DFT results

Task: estimate the DFT-r2SCAN result for Sc2RuInC (#123).
Answer: field gradient Vzz (Sc) -7.19 ×10²¹ V/m², field gradient's asymmetry (Sc) 0.58, quadrupole coupling size (Sc) 38.3 MHz, highest NQR line (Sc) 7.91 MHz, field gradient Vzz (Ru) -18.3 ×10²¹ V/m² and field gradient's asymmetry (Ru) 0.00

Q: What does DFT-r2SCAN give for Sr2Au3Al6 (P-62m)?
A: The field gradient Vzz (Sr) is -1.31 ×10²¹ V/m², the field gradient's asymmetry (Sr) is 0.00, the quadrupole coupling size (Sr) is 9.66 MHz and the highest NQR line (Sr) is 1.61 MHz.

Task: estimate the DFT-r2SCAN result for Dy2ZrS5 (Pnma).
Answer: field gradient Vzz (Zr) 4.34 ×10²¹ V/m², field gradient's asymmetry (Zr) 0.97, quadrupole coupling size (Zr) 18.5 MHz and highest NQR line (Zr) 4.91 MHz

Q: What does DFT-r2SCAN give for Pb3Zr2TiO9 (#156)?
A: The field gradient Vzz (Ti) is 2.35 ×10²¹ V/m², the field gradient's asymmetry (Ti) is 0.00, the quadrupole coupling size (Ti) is 14.0 MHz and the highest NQR line (Ti) is 3.00 MHz.

Q: What does DFT-r2SCAN give for LaNiZn4 (#187)?
A: The field gradient Vzz (La) is 5.53 ×10²¹ V/m², the field gradient's asymmetry (La) is 0.00, the quadrupole coupling size (La) is 27.5 MHz, the highest NQR line (La) is 5.90 MHz, the field gradient Vzz (Ni) is -0.98 ×10²¹ V/m² and the field gradient's asymmetry (Ni) is 0.00.

Task: estimate the DFT-r2SCAN result for BiZrO4 (#65).
Answer: field gradient Vzz (Bi) -11.7 ×10²¹ V/m², field gradient's asymmetry (Bi) 0.46, quadrupole coupling size (Bi) 119 MHz, highest NQR line (Bi) 19.5 MHz, field gradient Vzz (Zr) 9.76 ×10²¹ V/m² and field gradient's asymmetry (Zr) 0.35

Q: What does r2SCAN+rVV10 give for Na3Bi2VSe6 (#12)?
A: The field gradient Vzz (Bi) is 2.90 ×10²¹ V/m², the field gradient's asymmetry (Bi) is 0.69, the quadrupole coupling size (Bi) is 29.6 MHz, the highest NQR line (Bi) is 4.74 MHz, the field gradient Vzz (V) is -7.18 ×10²¹ V/m² and the field gradient's asymmetry (V) is 0.08.

Task: estimate the DFT-r2SCAN result for Ba3In2Sn2 (#12).
Answer: field gradient Vzz (In) -2.90 ×10²¹ V/m², field gradient's asymmetry (In) 0.15, quadrupole coupling size (In) 54.1 MHz, highest NQR line (In) 9.00 MHz, field gradient Vzz (Sn) 16.5 ×10²¹ V/m² and field gradient's asymmetry (Sn) 0.90

Task: estimate the DFT-r2SCAN result for Ba2Au2In (#65).
Answer: field gradient Vzz (Ba) 5.52 ×10²¹ V/m², field gradient's asymmetry (Ba) 0.48, quadrupole coupling size (Ba) 31.5 MHz, highest NQR line (Ba) 16.3 MHz, field gradient Vzz (In) -4.54 ×10²¹ V/m² and field gradient's asymmetry (In) 0.98

Q: What does DFT-r2SCAN give for Na2BaMg(PO4)2 (#147)?
A: The field gradient Vzz (P) is -1.82 ×10²¹ V/m² and the field gradient's asymmetry (P) is 0.00.

Q: What does DFT-r2SCAN give for alpha2-Au3Zn?
A: The field gradient Vzz (Zn) is 1.83 ×10²¹ V/m², the field gradient's asymmetry (Zn) is 0.54, the quadrupole coupling size (Zn) is 5.39 MHz and the highest NQR line (Zn) is 1.54 MHz.

Q: What does r2SCAN+rVV10 give for Cs3Sn2Br5Cl2 (#139)?
A: The field gradient Vzz (Sn) is -0.079 ×10²¹ V/m², the field gradient's asymmetry (Sn) is 0.00, the field gradient Vzz (Cl) is 6.05 ×10²¹ V/m², the field gradient's asymmetry (Cl) is 0.00, the quadrupole coupling size (Cl) is 11.9 MHz and the highest NQR line (Cl) is 5.97 MHz.

Task: estimate the DFT-r2SCAN result for Ca2NiIrN2 (#136).
Answer: field gradient Vzz (Ca) -1.45 ×10²¹ V/m², field gradient's asymmetry (Ca) 0.00, quadrupole coupling size (Ca) 1.43 MHz, highest NQR line (Ca) 0.306 MHz, field gradient Vzz (N) -3.92 ×10²¹ V/m² and field gradient's asymmetry (N) 0.09

Task: estimate the r2SCAN+rVV10 result for PbAc2S4 (#122).
Answer: field gradient Vzz (Pb) 12.3 ×10²¹ V/m², field gradient's asymmetry (Pb) 0.00, field gradient Vzz (Ac) 13.3 ×10²¹ V/m², field gradient's asymmetry (Ac) 0.35, field gradient Vzz (S) 3.29 ×10²¹ V/m² and field gradient's asymmetry (S) 0.76

Q: What does DFT-r2SCAN give for YTiCo11 (#44)?
A: The field gradient Vzz (Y) is 1.58 ×10²¹ V/m², the field gradient's asymmetry (Y) is 0.46, the field gradient Vzz (Ti) is -2.95 ×10²¹ V/m², the field gradient's asymmetry (Ti) is 0.90, the quadrupole coupling size (Ti) is 17.6 MHz and the highest NQR line (Ti) is 3.44 MHz.

Q: What does DFT-r2SCAN give for Li7N2H (#166)?
A: The field gradient Vzz (N) is 1.08 ×10²¹ V/m², the field gradient's asymmetry (N) is 0.00, the quadrupole coupling size (N) is 0.534 MHz, the highest NQR line (N) is 0.400 MHz, the field gradient Vzz (H) is -0.074 ×10²¹ V/m² and the field gradient's asymmetry (H) is 0.00.

Task: estimate the r2SCAN+rVV10 result for TaV3Te8 (P-6m2).
Answer: field gradient Vzz (Ta) -19.0 ×10²¹ V/m², field gradient's asymmetry (Ta) 0.00, quadrupole coupling size (Ta) 1458 MHz and highest NQR line (Ta) 313 MHz

Task: estimate the DFT-r2SCAN result for MnNi5Pt2 (Pbam).
Answer: field gradient Vzz (Mn) 2.17 ×10²¹ V/m², field gradient's asymmetry (Mn) 0.27, quadrupole coupling size (Mn) 17.3 MHz and highest NQR line (Mn) 5.11 MHz

Task: estimate the r2SCAN+rVV10 result for In3Se2S2 (#12).
Answer: field gradient Vzz (Se) -9.60 ×10²¹ V/m², field gradient's asymmetry (Se) 0.97, field gradient Vzz (S) -6.56 ×10²¹ V/m², field gradient's asymmetry (S) 0.51, quadrupole coupling size (S) 11.0 MHz and highest NQR line (S) 5.73 MHz

Q: What does DFT-r2SCAN give for Ca2NiGa7 (P-4m2)?
A: The field gradient Vzz (Ca) is -0.97 ×10²¹ V/m², the field gradient's asymmetry (Ca) is 0.65, the quadrupole coupling size (Ca) is 0.962 MHz, the highest NQR line (Ca) is 0.197 MHz, the field gradient Vzz (Ni) is -0.65 ×10²¹ V/m² and the field gradient's asymmetry (Ni) is 0.00.

Task: estimate the DFT-r2SCAN result for AgZn6Ga8 (R-3).
Answer: field gradient Vzz (Ag) 3.99 ×10²¹ V/m², field gradient's asymmetry (Ag) 0.00, field gradient Vzz (Zn) -2.77 ×10²¹ V/m², field gradient's asymmetry (Zn) 0.63, quadrupole coupling size (Zn) 8.18 MHz and highest NQR line (Zn) 2.30 MHz

Task: estimate the DFT-r2SCAN result for CeNi2As2 (#139).
Answer: field gradient Vzz (Ni) 1.75 ×10²¹ V/m², field gradient's asymmetry (Ni) 0.03, quadrupole coupling size (Ni) 6.84 MHz, highest NQR line (Ni) 3.42 MHz, field gradient Vzz (As) 15.1 ×10²¹ V/m² and field gradient's asymmetry (As) 0.00

Task: estimate the r2SCAN+rVV10 result for FrBaPS4 (#62).
Answer: field gradient Vzz (Fr) -13.2 ×10²¹ V/m², field gradient's asymmetry (Fr) 0.69, field gradient Vzz (Ba) -5.94 ×10²¹ V/m², field gradient's asymmetry (Ba) 0.34, quadrupole coupling size (Ba) 33.9 MHz and highest NQR line (Ba) 17.3 MHz

Task: estimate the DFT-r2SCAN result for BaSrYNbO6 (#216).
Answer: field gradient Vzz (Ba) 0.00 ×10²¹ V/m², field gradient Vzz (Sr) 0.00 ×10²¹ V/m², field gradient Vzz (Y) 0.00 ×10²¹ V/m², field gradient Vzz (Nb) 0.00 ×10²¹ V/m², field gradient Vzz (O) -1.72 ×10²¹ V/m² and field gradient's asymmetry (O) 0.64